First-principles data

gaseous Fe(CO)3(SMe2), name: tricarbonyl(dimethyl sulfide)iron by G0W0@ωB97X-D3(BJ)//ωB97X-D3(BJ) (remark: not checked against measurements; a ground state's spin is unsure) → binding energy of occupied level 7 (counted from the highest, with levels of like energy grouped) 10.6 eV, binding energy of occupied level 8 (counted from the highest, with levels of like energy grouped) 12.6 eV, binding energy of occupied level 9 (counted from the highest, with levels of like energy grouped) 12.7 eV, binding energy of occupied level 10 (counted from the highest, with levels of like energy grouped) 13.7 eV, binding energy of occupied level 11 (counted from the highest, with levels of like energy grouped) 13.8 eV, binding energy of occupied level 12 (counted from the highest, with levels of like energy grouped) 14.0 eV
gaseous gallium triiodide (GaI3), I atom (bonded to Ga; one of 3 alike), isolated molecule by all-electron r2SCAN ΔSCF on r2SCAN+rVV10 geometries (remark: its lab check passed, but lacked some of these elements) → core-level I 3d5/2 binding-energy shift (relative to I bonded to H in gaseous HI) -0.98 eV
bare monoclinic HfO2(-111), Cl atom (in Cl5W; bonded to W; Cl-W 2.26 Å; one of 2 alike) of reacted WCl6 (split into Cl5W (on Hf and O) and Cl (on Hf)), coverage 0.76 per nm² by r2SCAN ΔSCF on r2SCAN+rVV10 geometries (remark: its lab check passed, but had no case like this; other products may be lower; less sure, as electrons probably drifted into a level that the hole pulls down) → core-level Cl 2p3/2 binding energy (from the vacuum level of the adsorbate-free surface, calibrated to one measured line) 204.54 eV
clean θ-TaN(0001) (Ta-terminated), ordered monolayer of the amine C12H27N (R-NH2 → RNH2*, R = dodecyl), areal density 3.84 nm⁻², 2-molecule supercell by optB88-vdW on rev-vdW-DF2 geometries (remark: not checked against measurements; the uncoated surface has a lower, rebuilt form) → reaction energy per molecule (from the uncoated surface and the gas, negative if favourable) -2.49 eV